First-principles data

At the PBEsol level, YAl$_{3}$O$_{6}$ in R3, #146 shows a calculated widest gap near the Fermi level of 4.979 eV and a calculated gap between filled and empty levels of 4.979 eV. According to PBE+D3(BJ), TiPtTe$_{4}$ in C2/m, #12 has a volume of 25.5 Å³ per atom.